formula & symmetry & system & theory & remark & result \\
\hline
SrSc2S3O & Cmc21 & +2.25% biaxial strain in the (001) plane, other dimensions held & r2SCAN & - & E_strained − E_unstrained 8.221 meV atom⁻¹; average in-plane normal stress (+ tensile, − compressive) 2.830 GPa \\
SrAg₃Al₂ & P6/mmm, No. 191 & -3% strain applied along the [0001] axis & r²SCAN+rVV10 & doubtful & E_strained − E_unstrained 5.635 meV atom⁻¹ \\
Zn₄TeSSe₂ & Cm, No. 8 & +1.2% strain applied along the [010] axis & Stillinger-Weber (force field) & - & E_strained − E_unstrained 1.116 meV atom⁻¹; uniaxial stress (tension positive) 1.266 GPa \\
AlAgF₆ & R3̄, No. 148 & under uniaxial strain of -3% in the [0001] direction, other dimensions fixed & PBEsol & - & E_strained − E_unstrained 4.556 meV atom⁻¹; uniaxial stress (tension positive) -2.934 GPa \\
Ca₆SnSiO₂ & P4/mmm, No. 123 & -2.4% (110) biaxial strain & SOGGA11 & - & E_strained − E_unstrained 10.80 meV atom⁻¹; average in-plane normal stress (+ tensile, − compressive) -2.917 GPa \\
AgAlSe₂ (silver aluminium diselenide) & P4̄m2, No. 115 & +1.5% (001) biaxial strain & PET-MAD-S 1.6 (machine-learned potential) & - & E_strained − E_unstrained 2.269 meV atom⁻¹; average in-plane normal stress (+ tensile, − compressive) 0.969 GPa \\
Ti₂FeCo₂ & Immm, No. 71 & -1% strain applied along the [001] axis & SevenNet-l3i5 (machine-learned potential) & - & E_strained − E_unstrained 0.668 meV atom⁻¹; uniaxial stress (tension positive) -1.575 GPa \\
NiCo₄Ge₂ & R3̄m, No. 166 & -0.75% (0001) biaxial strain & r2SCAN & doubtful & E_strained − E_unstrained 1.738 meV atom⁻¹; average in-plane normal stress (+ tensile, − compressive) -3.120 GPa \\
full-Heusler ZrCo2Ga & Fm-3m & +2% biaxial strain in the (001) plane, other dimensions held & PET-OMat-S (machine-learned potential) & - & E_strained − E_unstrained 11.46 meV atom⁻¹; average in-plane normal stress (+ tensile, − compressive) 6.251 GPa \\
Hf2CS MAX phase & P63/mmc & -3% biaxial strain in the (0001) plane, other dimensions held & PET-OMAD-S (machine-learned potential) & - & E_strained − E_unstrained 34.96 meV atom⁻¹; average in-plane normal stress (+ tensile, − compressive) -13.75 GPa \\
Ir₃Co₄ & R3m, No. 160 & -1% strain applied along the [11̄00] axis & PET-OMat-S (machine-learned potential) & - & E_strained − E_unstrained 1.478 meV atom⁻¹; uniaxial stress (tension positive) -3.806 GPa \\
L12 TiPd₃ & - & -1.2% (111) biaxial strain & PBEsol & - & E_strained − E_unstrained 5.910 meV atom⁻¹; average in-plane normal stress (+ tensile, − compressive) -5.454 GPa \\
In3Ga2BSb6 & P3m1 & -1% biaxial strain in the (11-20) plane & PBEsol & - & E_strained − E_unstrained 1.983 meV atom⁻¹; average in-plane normal stress (+ tensile, − compressive) -0.952 GPa \\
Na₂SeO₄ (disodium selenate) & Cmcm, No. 63 & under uniaxial strain of +1.5% in the [010] direction, other dimensions fixed & PET-OMat-S (machine-learned potential) & - & E_strained − E_unstrained 0.722 meV atom⁻¹; uniaxial stress (tension positive) 1.022 GPa \\
La₂Pt₃ZnSn₄ & P4̄m2, No. 115 & +1.5% (001) biaxial strain & SevenNet-l3i5 (machine-learned potential) & - & E_strained − E_unstrained 1.557 meV atom⁻¹; average in-plane normal stress (+ tensile, − compressive) 0.703 GPa \\
β-cristobalite SiO2 & I-42d & -1.2% biaxial strain in the (100) plane & r2SCAN & - & E_strained − E_unstrained 1.910 meV atom⁻¹; average in-plane normal stress (+ tensile, − compressive) -1.236 GPa \\